Calculated properties

According to r²SCAN, substitutional Zn at the Al site of the Σ5 (310)[001] symmetric tilt grain boundary in CsCl-type RhAl (one solute per 0.84 nm² of GB, occupying the Al site that is most compressed) (remark: not checked against measurements) has an impurity segregation energy with respect to a substitutional lattice site in bulk RhAl (negative if bound) of 0.39 eV.